DFT results

Crystal	System	Theory	Remark	Segregation energy relative to the equivalent site in bulk NiAl (negative if bound), most stable site [eV]
Cu-decorated Σ9 [1-10] (221) symmetrical tilt GB in CsCl-type NiAl (Cu on Ni sites)	1.35 at/nm² of solute	PBEsol	not checked against measurements; a lower structure may exist	-0.35